First-principles data

formula  case  functional  remark  computed mean energy of the majority-spin Ge s level in the gap (above the valence band edge) [eV]  computed bottom of the majority-spin Ge s level in the gap (above the valence band edge) [eV]  computed top of the majority-spin Ge s level in the gap (above the valence band edge) [eV]  filling of the majority-spin Ge s level in the gap [%]  share on Ge of the majority-spin Ge s level in the gap [%]
Al-site-doped AlAs (F-43m) with 3.4×10²⁰ Ge atoms per cm³ (1.56% of that sublattice)  periodic neutral impurities, r2SCAN lattice of the undoped host, spin-orbit coupling neglected  r2SCAN  not checked against measurements  1.67  1.39  1.75  79  30